| compound | space group | system | method | remark | result |
|---|---|---|---|---|---|
| Ca4Pd2N | I4/mmm, tetragonal | substitutional phosphorus on the nitrogen site, 1 in 5 | SevenNet-l3i5 (machine-learned potential) | - | energy of substitution 0.6 eV |
| Co4InS8 | F-43m, cubic | - | DFT-HSE06 | doubtful: it includes the strain energy of another functional's geometry | formation energy per atom -0.5 eV/atom |